DFT results

[DFT (r2SCAN)] amorphous InGaZnO4 (cooled at 3 K/ps), O atom (bonded to 1 Ga and 2 Zn; 3.48 Å from the defect) at interstitial H (charge -1; as a hydroxyl; nearest metals Ga at 2.4 Å, Zn at 2.5 Å, Ga at 2.5 Å, Zn at 2.7 Å and Zn at 2.8 Å) (remark: not checked against measurements; a learned potential made the glass; it may ionize in a larger cell; metals trap two of the electrons, and in HSE06 such forms are almost never as stable as charge +1; includes a lasting rearrangement of the glass; without the cell's charged background, about 0.2 eV higher per unit of positive charge; with the core hole its sign may differ): initial-state O 1s binding-energy shift (relative to its element's mean in the defect-free film) = -0.24 eV, initial-state O 1s binding-energy shift (relative to the same atom without the defect) = -0.18 eV